Ni4GeSi [P4/mmm]; MS-B86bl (remark: doubtful: it includes the strain energy of another functional's geometry); heat of formation -0.27 eV/atom
SnGeS3, isolated sheet, biaxially strained in plane by +3%; LDA; E_vac − E_VBM 5.86 eV
SrCa3Mg4 intermetallic [P4/mmm]; PBEsol+SOC; near-Fermi-level density of states (DOS, window half-width ≈ 0.2 eV) 0.882 states/eV per atom
Fe13Ge3 [Pm-3m], -0.75% biaxial strain in the (001) plane; PBEsol; density ρ 8.830 g cm⁻³; avg. NN distance rNN 2.423 Å; shortest Fe nearest-neighbour distance 2.411 Å; longest center-to-vertex distance in the Fe coordination polyhedron 2.456 Å; out-of-plane strain normal to (001) 1.143 %
RuW3Ni2Co2Al8 [Fmmm]; LDA (remark: doubtful: it includes the strain energy of another functional's geometry); heat of formation -0.32 eV/atom
Ti5Zn2 intermetallic [C2/m]; PBEsol; heat of formation -0.10 eV/atom
BaCuSbTe3 [P2_1/m]; HSE06; cell parameter a 9.440 Å; b lattice parameter 4.418 Å; cell length c 9.735 Å; density ρ 5.952 g cm⁻³; avg. NN distance rNN 2.923 Å; lattice angle β of the conventional cell 104.2 °
Pb3CdBi intermetallic [P2_1/m], in the In3CdBi lattice; r2SCAN; near-Fermi-level density of states (DOS, window half-width ≈ 0.2 eV) 0.458 states/eV per atom
Pb2CdSnS4 [P4/mmm]; PET-MAD-S 1.6 (machine-learned potential); energy relative to the P4mm ordering 11.99 meV atom⁻¹
FeCoPd6 intermetallic [P4/mmm], (001) in-plane biaxial strain of -2.25%, no out-of-plane cell relaxation; HSE06; total magnetic moment per atom 0.98 μ_B/atom
YRu2GeSi [I4mm]; SevenNet-0 (machine-learned potential); incompressibility 140 GPa
VPd2Au intermetallic [P4/mmm]; PBEsol; theoretical VBM–CBM gap 0.00 eV
Ba2Au2Zn [C2/m], +1.6% biaxial strain in the (001) plane; PBEsol; V/N 29.1 Å3/atom
TiRuPtCu [Pmmm], at 6 GPa; r2SCAN+SOC; near-Fermi-level density of states (DOS, window half-width ≈ 0.2 eV) 0.859 states/eV per atom; mean Fermi velocity ⟨vF⟩ 2.703 10⁵ m/s
germanium tetrafluoride (GeF4) [I-43m]; rev-vdW-DF2; VRH shear modulus G 4.19 GPa; aggregate Young's modulus Y (VRH) 11.08 GPa; single-crystal elastic constant C11 12.62 GPa; single-crystal elastic constant C12 9.36 GPa; single-crystal elastic constant C44 7.71 GPa
In4AlN5 [Cm], -1.5% biaxial strain in the (001) plane; PET-OMat-S+D3(BJ) (machine-learned potential); strain energy 4.214 meV atom⁻¹; mean in-plane stress σ∥ (positive = tensile) -3.133 GPa
LaAg2AlPb intermetallic [I4mm], I4mm ordering, 100% unlike pairs; N12 (remark: doubtful: it includes the strain energy of another functional's geometry); energy relative to the P4/mmm ordering -16.12 meV atom⁻¹
Ga2STe2 [Imm2]; HSEsol; theoretical VBM–CBM gap 2.28 eV
Ag7Cu intermetallic [C2/m]; vdW-DF3-opt2 (remark: doubtful: it includes the strain energy of another functional's geometry); heat of formation 0.04 eV/atom
beryllium zinc selenide (BeZnSe2) [Cm]; r2SCAN; energy relative to the Cm ordering 22.39 meV atom⁻¹
Au2AlBSe4 [I-4]; SevenNet-l3i5 (machine-learned potential) (remark: without LO-TO splitting); highest phonon wavenumber at q = 0 (without LO–TO splitting) 476 cm^-1
2H-tin disulfide [P-3m1], sheared by +3.6% between the [1-100] and [11-20] axes; TASK (remark: doubtful); harmonic average of the effective mass of holes over crystal directions 1.333 m0
Cd2SO4 [P2/c]; MACE-MPA-0+D3(BJ) (machine-learned potential) (remark: doubtful); incompressibility 42 GPa
Cd7BeS6Se2 [P3m1]; TASK; theoretical Eg (direct) 2.129 eV
AlInSi2Te6 [P312]; r2SCAN+D3(BJ); heat of formation -0.31 eV/atom
potassium lithium gallium fluoride (K2LiGaF6) [Fm-3m]; HSE06 (remark: doubtful); harmonic average of the effective mass of holes over crystal directions 2.818 m0
Y2Cu2In intermetallic [P4/mbm], +2.4% [110] uniaxial strain, lateral dimensions fixed; r2SCAN; avg. NN distance rNN 2.779 Å; shortest Y nearest-neighbour distance 2.906 Å; longest center-to-vertex distance in the Y coordination polyhedron 2.942 Å
Sb3Al2P4As [R3m]; PBEsol (remark: doubtful: it relaxed to a cell whose proportions differ from the given one's by over 8%); V/N 26.3 Å3/atom
Cs2NiIClBr2 [Pm]; HSE06; average nearest-neighbor distance at the 4-coordinate Ni site 2.365 Å
NbRhPtPd intermetallic [P4mm], in the CrRhPtPd lattice; r2SCAN; avg. NN distance rNN 2.692 Å; average nearest-neighbor distance at the 12-coordinate Nb site 2.712 Å
Ga5AlSb4As2 [Cm]; PBEsol; heat of formation -0.17 eV/atom
zinc-blende HgSe [F-43m]; sX-LDA (remark: doubtful: it includes the strain energy of another functional's geometry); relative energy E_rel (reference: P63/mmc structure) -118.4 meV atom⁻¹